| Formula | Symmetry | Case | Theory | Bulk modulus [GPa] |
|---|---|---|---|---|
| NiV3Si4 | R3 | - | PET-OMat-S (machine-learned potential) | 168 |
| InAg2Mg | Fm-3m | fixed MgAg2Cd cell | PET-OMat-S (machine-learned potential) | 75 |